Simulation summary

| Compound | Case | Functional | Remark | Total spin population on the Hf atoms [electrons] | Total spin population on the Li atoms [electrons] | Total spin population on the O atoms [electrons] |
|---|---|---|---|---|---|---|
| monoclinic hafnium(IV) oxide | Li_Hf defect, q = -2, S = 1/2, approximately C1 symmetry | DD-PBE0 on HSE06 geometries | this charge is never the stable one | -0.03 | 0.00 | 1.03 |